non-crystalline Si3N4 with 4.3 surface NH2 and 4.3 surface NH per square nanometer, reaction N-H* + HfCp(OMe)3 → N-Hf(C5H5)(OMe)2* + MeOH (HfCp(OMe)3 = (cyclopentadienyl)trimethoxohafnium) at a full inhibitor layer of acetic acid (bound by AcOH + NH2* → C2H3O2* + NH3; 4.3 per nm²), 1.16 nm² periodic slab model by r2SCAN+rVV10 (remark: one patch of a glass that a learned potential made; the slab has a lower form) → qB(reacting N, TS) from Bader charge analysis -2.19 e, qB(reacting H, TS) from Bader charge analysis 0.60 e, qB(reacting Hf, TS) from Bader charge analysis 2.53 e, qB(reacting O, TS) from Bader charge analysis -1.22 e